First-principles data

triclinic Ag15GaSn7TcSe8S16 (space group P1) | r2SCAN+rVV10 | total magnetic moment per atom 0.00 μB/atom
cubic La3Au3Sb4 (space group I-43d) | r2SCAN+rVV10 | total magnetic moment per atom 0.00 μB/atom